With DFT-r2SCAN, we obtain for an In atom (bonded to 5 O; to 4 O without the defect; 3.38 Å from the defect) at interstitial H (charge +1; as a hydroxyl; nearest metals Ga at 2.3 Å, Ga at 2.6 Å, In at 2.7 Å, Ga at 2.9 Å and Ga at 3.1 Å) in underdense amorphous InGaZnO₄ of density 4.75 g/cm³ (remark: not checked against measurements; a learned potential made the glass; includes a lasting rearrangement of the glass; without the cell's charged background, about 0.2 eV higher per unit of positive charge; with the core hole its sign may differ) an initial-state In 1s binding-energy shift (relative to its element's mean in the defect-free film) of 0.40 eV and an initial-state In 1s binding-energy shift (relative to the same atom without the defect) of 0.04 eV.